Simulation summary

crystal & space group & case & functional & remark & result \\
\hline
substrate-free HfO$_{2}$ film 5 cation layers thick, cut parallel to the (101) plane of the tetragonal P42/nmc crystal & - & indexed with a = 3.6 Å, b = 3.6 Å, c = 5.2 Å, coverage of 6 H$_{2}$O per 45 Å² on each surface & one-shot HSE06 on r2SCAN+rVV10 orbitals and geometries & not checked against measurements; some molecules are loosely bound and turn easily; sensitive to the arrangement of H; the k-mesh can miss a band edge & E$_{vac}$ − E$_{CBM}$(bulk) averaged over both faces 0.00 eV \\
Si4O5N2 on Si(001) & - & Si atom (bonded to 4 Si at 2.34 to 2.58 Å; 0.7 Å from the defect's centre; 4.5 Å into the Si from the interface) at a Si vacancy (charge -1; spin moment 1 μB; 5.1 Å into the Si from the interface) in a stack & PBEsol ΔSCF on HSE06 geometries & atoms' shifts narrowly missed their lab check; one small model of the interface; the mean of any spin-split line; atoms move off their sites; the defect has rebonded away from its first site; includes a move of the unpaired electrons, which photoemission may not show; the frozen core made Si's shifts 12% too large in test molecules & ΔE$_{B}$(Si 2p) relative to the same atom in the defect-free system 0.04 eV \\
a-Si$_{3}$N$_{4}$ slab terminated by NH$_{2}$ (4.3 nm⁻²) and NH (4.3 nm⁻²) & - & AlCl3 adsorbed, in-plane cell area 1.16 nm² & r2SCAN+rVV10 & not checked against measurements; one patch of a glass that a learned potential made; the slab has a lower form & E$_{ads}$ of the molecule (negative = bound) -2.53 eV \\
Co(acac)2(ad) → Co(CH$_{3}$C(O)CHC(CH$_{2}$)O)(acac)(ad) + H(ad) on the (0001) face of cobalt & - & acac: acetylacetonate & harmonic transition-state theory on optB88-vdW//rev-vdW-DF2 & the same calculation in rev-vdW-DF2 missed its lab check on barriers; it probably has a faster way to split & 200 °C forward rate constant, log10(k/s⁻¹) 9.4; 300 °C forward rate constant, log10(k/s⁻¹) 9.9; 400 °C forward rate constant, log10(k/s⁻¹) 10.4; log10 of the backward rate constant in site⁻¹ s⁻¹ at 300 °C and unit coverages 6.7; base-10 logarithm of the reactive sticking coefficient at 300 °C 0.0 \\
amorphous RuO$_{2}$ film on Ru(0001) bearing 3.8 OH/nm² (model of the native oxide on Ru) & - & reaction MoCl5 → MoCl4* + Cl* at a full inhibitor layer of (dimethylamino)trimethylsilane (bound by SiMe3(NMe2) + H* → SiC3H9* + C2H7N; 2.5 per nm²), in-plane cell area 1.57 nm² & r2SCAN+rVV10 & not checked against measurements; one patch of a glass that a learned potential made; the top may be a constrained point on the way into the layer & transition-state energy relative to the separated reactants 0.04 eV; ΔE‡ (from the adsorbed state) 0.76 eV; change in transition-state energy on inhibition, inhibited minus uninhibited, most favourable site on each surface 2.29 eV \\
amorphous SiO2 with 4.1 OH per nm² & - & reaction O-H* + Ru(EtCp)2 → O-Ru(EtCp)* + EtCpH (Ru(EtCp)2 = bis(ethylcyclopentadienyl)ruthenium) at a full inhibitor layer of 1,2,4-triazole (bound by triazole + OH* → C2H2N3* + H2O; 3.4 per nm²), less one molecule per cell,, 1.45 nm² cell & HSE06-D3(BJ)//r2SCAN+rVV10 & not checked against measurements; one patch of a glass that a learned potential made; the slab has a lower form & transition-state energy relative to the separated reactants 1.48 eV; ΔE‡ (from the adsorbed state) 2.47 eV; ΔE, separated reactants → adsorbed products 0.66 eV; reaction energy to the fully separated products, referenced to the separated reactants 1.78 eV \\
CoSi$_{2}$(111) without adsorbates, its outer trilayer consisting of one Co plane between two Si planes & - & surface Si atom (bonded to 3 Co and 3 Si, and to O of the adsorbate; 0.1 Å below the adsorbate-free surface's top heavy atom) beside reacted EtCOOH (split into C3H5O (on Co and Si) and OH (on Si)), at a coverage of 0.91/nm² & RPBE ΔSCF on r2SCAN+rVV10 geometries & its lab check passed, but had no case like this; other products may be lower & Si 2p3/2 core-level binding energy (CLBE, Fermi-level reference, aligned to one measured peak) 99.78 eV; XPS chemical shift of Si 2p3/2 from the substrate component 0.29 eV \\
La4Pb3 & I-43d & r2SCAN structure & r2SCAN + Boltzmann transport with a constant mean free path & not checked against measurements; its Fermi surface is small, so slight doping could change this greatly; it has a gap, or nearly one, in some functional, so may be no metal & orbital magnetoresistance with the field perpendicular to the current (three-axis average, field × mean free path = 100 T nm) 12 %; orbital magnetoresistance with the field perpendicular to the current (three-axis average, field × mean free path = 1000 T nm) 340 %; orbital LMR at B × MFP = 100 T nm (mean of three axes) 1.8 %; orbital LMR at B × MFP = 1000 T nm (mean of three axes) 12 % \\
2-atom Pt cluster on hydroxylated α-Al$_{2}$O$_{3}$(0001), with 15.3 bridging OH per nm² & - & lowest-energy isomer identified, without surface reaction & PBEsol & the same calculation in r2SCAN+rVV10 missed its lab check; the program warned about an electronic state & cluster binding energy per atom with respect to atoms in vacuum (> 0 if bound) 3.06 eV \\
amorphous InGaZnO4 & - & O atom (bonded to 1 Ga and 3 Zn; 3.32 Å from the defect) at an O vacancy holding one H (charge +1; as H on metal; the missing O was bonded to 3 In and 1 Zn; nearest metals In at 2.1 Å, In at 2.3 Å, In at 2.4 Å, Zn at 2.4 Å and Zn at 3.0 Å) & r2SCAN & such values missed their lab check; a learned potential made the glass & ¹⁷O NMR quadrupolar coupling parameter C_Q -2.32 MHz; asymmetry η$_{Q}$ of the quadrupole coupling tensor 0.63 \\
Mo(110)-(2×1) with 0.5 ML of O in threefold hollow sites & - & O atom (bonded to C, and to Mo of the surface) of intact adsorbed tricarbonyl(1,3-cyclohexadiene)ruthenium, at a coverage of 0.89/nm² & PBEsol ΔSCF on r2SCAN+rVV10 geometries & its lab check passed, but had no case like this; at best metastable, as a reacted form is lower & O 1s core-level binding energy (CLBE, Fermi-level reference, aligned to one measured peak) 531.41 eV \\
gas-phase dissociative ionization e⁻ + GaH2(NMe3) → GaH2 + NMe3⁺ + 2 e⁻ & - & - & ωB97M-V//ωB97X-D3(BJ) & not checked against measurements & thermodynamic threshold energy at 0 K 8.61 eV \\